With DFT-PBEsol, we obtain for the Co4NiRu(010) surface (Amm2) (slab thickness = 7.5 Å) a surface energy of 3.02 J/m2.

Calculations on a Br-for-Te substitution (Br_Te) in SbTeU (P4/nmm) (1-in-8 replacement) with DFT-PBEsol yield a density of states within about 0.4 eV of the Fermi level of 2.167 states/eV per atom, a spin polarisation near the Fermi level of 86.66 %, a net spin moment of the cell of 21.11 μB and a largest spin moment on one atom of 2.394 μB.

Calculations on a thin film exposing the (100) face of CNbTi2 (roughly 10 angstroms thick, using the ordered phase's crystallographic axes, outermost titanium atoms replaced by hafnium) with DFT-HSE06 yield a work function of 3.85 eV.

Calculations on a thin film exposing the (10-10) face of Be3N2 (thickness ≈ 7 Å, Zn substituted for the outermost Be) with DFT (LDA) yield a calculated band gap of 1.71 eV.

With DFT-PBEsol, we obtain for CuMgZr4 (P4/mmm) a density of states within about 0.4 eV of the Fermi level of 0.844 states/eV per atom.

Calculations on a neutral Ta vacancy (next to 2 C and 1 N) in Ta4CN (C2/m) (36-atom cell, from the pure elements) with DFT-PBEsol yield a formation energy of 4.06 eV.

With r2SCAN+SOC, we obtain for AuHf2Pt3Zr2 (I4mm) a volume of 19.0 Å³/atom.

Calculations on C4Nb2TaV (R-3m) with DFT-PBEsol yield a density of states within about 0.4 eV of the Fermi level of 0.407 states/eV per atom.